First-principles data

With r²SCAN, we obtain for YPdSn [P-62m] an intraband plasma frequency of 3.47 eV, a vF,rms of 4.31 ×10⁵ m/s, a ρ·λ of 18.8 ×10⁻¹⁶ Ω m², a lowest Drude plasma frequency of 2.85 eV, a max. plasma freq. of 4.47 eV and a ρ0λ along the best axis of 12.3 ×10⁻¹⁶ Ω m².
Calculations on LaYZn2In2 [P-3m1] with r²SCAN yield a number of electrons in occupied 3d states per Zn atom of 9.9, a DOS-weighted average of E − EF over occupied Zn 3d states of -7.39 eV, a number of electrons in occupied 5s states per In atom of 1.3, a DOS-weighted average of E − EF over occupied In 5s states of -5.82 eV, a number of electrons in occupied 5p states per In atom of 2.8 and a DOS-weighted average of E − EF over occupied In 5p states of -1.92 eV.